- Zn substitutional at the W site of freestanding single-layer 2H-WS2: r2SCAN+rVV10 (remark: not checked against measurements) neutral defect formation energy referenced to hcp Zn and bcc W 5.06 eV
- vacancy–substitutional complex V_S–Ti_Mo in a freestanding 2H-MoS2 sheet: rev-vdW-DF2 (remark: a lower bound, as the guest's own compounds aren't counted; not checked against measurements) defect formation energy in the neutral charge state, Mo-rich limit, hcp Ti reference 1.03 eV, defect formation energy in the neutral charge state, S-rich limit, hcp Ti reference -0.31 eV
- Pt substitutional at the Te site of freestanding single-layer 2H-MoTe2: r2SCAN+rVV10 (remark: a lower bound, as the guest's own compounds aren't counted; not checked against measurements) E_f (q = 0, Mo-rich, μ_Pt = μ(fcc Pt)) 2.09 eV, E_f (q = 0, Te-rich, μ_Pt = μ(fcc Pt)) 2.42 eV
- Ti adatom defect on a suspended 1T-ZrS2 monolayer: HSE06 hybrid DFT (remark: not checked against measurements) formation enthalpy of the neutral defect relative to hcp Ti 0.10 eV
- a vacancy of Pt beside a vacancy of Se in free-standing monolayer 1T-PtSe2: HSE06 hybrid DFT (remark: depends on the cell's size; a hybrid suits the metal reservoir poorly; not checked against measurements) formation energy when neutral (from fcc Pt and solid Se) 4.73 eV, zero-charge formation energy in Pt-rich growth conditions 3.96 eV, zero-charge formation energy in Se-rich growth conditions 3.18 eV
- Os substitutional at the Mo site of freestanding single-layer 2H-MoSe2: rev-vdW-DF2 (remark: a lower bound, as the guest's own compounds aren't counted; not checked against measurements) defect formation energy in the neutral charge state, Mo-rich limit, hcp Os reference 2.82 eV, defect formation energy in the neutral charge state, Se-rich limit, hcp Os reference 0.97 eV
- W–Se divacancy in freestanding monolayer 2H-WSe2: r2SCAN+rVV10 (remark: not checked against measurements) formation energy when neutral (from bcc W and solid Se) 6.36 eV, zero-charge formation energy in W-rich growth conditions 5.55 eV, zero-charge formation energy in Se-rich growth conditions 4.74 eV
- Co on N's site in free-standing monolayer h-BN: HSE06 hybrid DFT (remark: depends on the cell's size; a hybrid suits the metal reservoir poorly; a lower bound, as the guest's own compounds aren't counted; not checked against measurements) defect formation energy in the neutral charge state, B-rich limit, hcp Co reference 5.10 eV, defect formation energy in the neutral charge state, N-rich limit, hcp Co reference 7.77 eV